DFT results

## cubic BaO₆PbScTi in F4̄3m
HSE results
volume: 13.2 Å³/atom